[rev-vdW-DF2//r2SCAN+rVV10] hydroxylated α-cristobalite SiO2(101) (4.9 OH/nm², single silanols), etch step (*O)3Si(CH3) + Cl(g) → (*O)3Si(CH2•) + HCl(g) (Cl• taking H), A_cell = 1.63 nm² (remark: r2SCAN+rVV10 missed its lab check on barriers; semilocal DFT tends to lower or remove radicals' barriers; the product is barely a minimum): backward barrier from the surface-bound products = -0.04 eV
[DFT (r2SCAN)] GaN, lithium-silicon pair (Li_Ga–Si_Ga), charge 0, Cs symmetry, local vibrational mode: the 10th highest of 11, in a phonon gap: fractional contribution of the defect's lithium atom to the kinetic energy of the mode = 0.32, proportion of the vibrational mode's kinetic energy carried by an N neighbour 1.97 Å away from the Li of the defect (greater share of 2 such neighbours) = 0.18, mode kinetic energy fraction on N at 1.97 Å from the defect Li atom (lower value of 2 such neighbors) = 0.16, vibration angle of the defect's Li atom with respect to the c-axis = 84 °